Task: estimate the the study of adsorption in HSE06 (starting from r2SCAN's structures) result for the (10-14) surface of Ti16C5N3 [R-3m] (remark: on one of two sides that nearly tie).
Answer: adsorption energy of N by HSE06 -4.04 eV